DFT results

formula; system; functional; remark; result
H-terminated Si(100)-(2×1), one H per surface dimer atom; reaction Si-H* + AcOH → Si-OAc* + H2 (AcOH = acetic acid), 1.18 nm² cell; optB88-vdW//r2SCAN+rVV10; r2SCAN+rVV10 missed its lab check on barriers; "activation energy Ea referenced to the adsorbed state 1.12 eV; transition-state energy relative to the separated reactants 0.70 eV"
a-SiO₂ (4.1 OH/nm²); "etch step (*O)SiF3 + NH3(g) → *OH + SiF3(NH2)(g) (NH3 breaking the last Si-O back bond; once the site has reacted with 2 HF), at the Si that starts bonded to F at 1.56, F at 1.57, F at 1.57 and O at 1.60 Å, whose 1.60 Å bond breaks, 1.45 nm² cell"; RPBE//r2SCAN+rVV10; "r2SCAN+rVV10 missed its lab check on barriers; a higher saddle may lie on the way; one patch of a glass that a learned potential made; one site of one small amorphous model; the surface is metastable, as it has a lower form"; "forward barrier from the adsorbed state 1.54 eV; transition-state energy relative to the separated reactants 1.12 eV; reverse barrier from the adsorbed products 0.95 eV"
H-terminated Si₀.₅Ge₀.₅(100)-(2×1) (one H per dimer atom); reaction Si-H* + GeH4 → Si-GeH3* + H2, 1.22 nm² cell; rev-vdW-DF2//r2SCAN+rVV10; "r2SCAN+rVV10 missed its lab check on barriers; one random arrangement of the alloy; other bonds change too"; "activation energy Ea referenced to the adsorbed state 2.07 eV; transition-state energy relative to the separated reactants 1.87 eV"